Simulation summary

[r2SCAN+D4] Al2In2NAs3 (Amm2): density of states N(E) averaged over approximately EF ± 0.4 eV = 0.140 states/eV per atom
[optB88-vdW] kotulskite (palladium monotelluride), Li on the Pd site, site fraction 1/16: density of states N(E) averaged over approximately EF ± 0.4 eV = 0.525 states/eV per atom
[HISS] Zn9CaSr2 (C2/m): density of states N(E) averaged over approximately EF ± 0.4 eV = 0.379 states/eV per atom
[r2SCAN+rVV10] 1T-TaS2 (P-3m1), In substituting for Ta, 1 in 9: density of states N(E) averaged over approximately EF ± 0.4 eV = 0.428 states/eV per atom
[DFT-PBEsol] Cu3AsS4 (Pmn21), Hg on the Cu site (site 1 of 2), site fraction 1/12: density of states N(E) averaged over approximately EF ± 0.4 eV = 0.288 states/eV per atom
[DFT-PBEsol] SrMgLaIn (F-43m): density of states N(E) averaged over approximately EF ± 0.4 eV = 0.734 states/eV per atom
[rSCAN] Hf2Ta2AlC3 (P63/mmc): density of states N(E) averaged over approximately EF ± 0.4 eV = 0.241 states/eV per atom
[AM05] In7Pd3 (Im-3m), Sb on the Pd site, site fraction 1/12: density of states N(E) averaged over approximately EF ± 0.4 eV = 0.297 states/eV per atom
[DFT-r2SCAN] Ba4Mg5La (P4/mmm), neutral Ba-on-La antisite, 40-atom cell: density of states N(E) averaged over approximately EF ± 0.4 eV = 0.946 states/eV per atom
[DFT-PBEsol] Al2Ni5Ge (C2/m) (remark: doubtful: the average over energy may be far from the value at the Fermi level itself, and can even change the other way): density of states N(E) averaged over approximately EF ± 0.4 eV = 0.576 states/eV per atom
[PBEsol+D3(BJ)] Ga2Mg6Sr (P4/mmm), In on the Mg site (site 1 of 3), site fraction 1/24: density of states N(E) averaged over approximately EF ± 0.4 eV = 0.399 states/eV per atom
[DFT-r2SCAN] 1T-hafnium ditelluride (P-3m1), Mg on the Hf site, site fraction 1/9: density of states N(E) averaged over approximately EF ± 0.4 eV = 0.279 states/eV per atom
[DFT-PBEsol] ε-Al8Fe5, Pd on the Fe site (12-fold site), site fraction 1/10: density of states N(E) averaged over approximately EF ± 0.4 eV = 0.523 states/eV per atom, spin polarization near the Fermi level = -50.22 %, total magnetic moment per cell = 13.26 μB, maximum local spin moment = 1.886 μB
[r2SCAN+D3(BJ)] niobium monosulfide (NbS) (P3m1), Zr on the Nb site, site fraction 1/18: density of states N(E) averaged over approximately EF ± 0.4 eV = 0.559 states/eV per atom
[DFT-PBEsol] GaPdRuHf (I-4m2), neutral Ga-on-Pd antisite, cell size N_atoms = 32: density of states N(E) averaged over approximately EF ± 0.4 eV = 0.408 states/eV per atom
[vdW-DF3-opt1] InTi4C2P (P-6m2): density of states N(E) averaged over approximately EF ± 0.4 eV = 0.507 states/eV per atom
[HSE03] W4Mo5 (I4/mmm): density of states N(E) averaged over approximately EF ± 0.4 eV = 0.475 states/eV per atom
[DFT-HSE06] In3RuBa (R-3m), Pt on the Ru site, site fraction 1/7: density of states N(E) averaged over approximately EF ± 0.4 eV = 0.445 states/eV per atom
[DFT-PBEsol] VNbMo2O10 (P4mm), neutral O vacancy (next to 1 Mo and 1 V), 28-atom cell: density of states N(E) averaged over approximately EF ± 0.4 eV = 0.302 states/eV per atom, spin polarization near the Fermi level = 10.00 %, total magnetic moment per cell = 2.367 μB, maximum local spin moment = 0.793 μB
[r2SCAN-L] barium disilicide (BaSi2) (P6/mmm), Mg on the Si site, site fraction 1/24 (remark: doubtful: the cells may differ in a second way, such as a distortion that only some of them made, so their differences needn't come from the stated change): density of states N(E) averaged over approximately EF ± 0.4 eV = 0.477 states/eV per atom
[DFT-r2SCAN] Ca6TaO8 (I4/mmm), N substituting for O (6-fold site), 1 in 16: density of states N(E) averaged over approximately EF ± 0.4 eV = 0.269 states/eV per atom
[DFT-HSE06] Ni2CoTi2Si4 (P-3m1), neutral Si-on-Ni antisite, cell size N_atoms = 36: density of states N(E) averaged over approximately EF ± 0.4 eV = 0.183 states/eV per atom
[r2SCAN+rVV10] HfCo2Si2 (I4/mmm), Fe on the Co site, site fraction 1/10: density of states N(E) averaged over approximately EF ± 0.4 eV = 0.457 states/eV per atom
[DFT-PBEsol] LiScRu2O6 (Pmc21): density of states N(E) averaged over approximately EF ± 0.4 eV = 0.664 states/eV per atom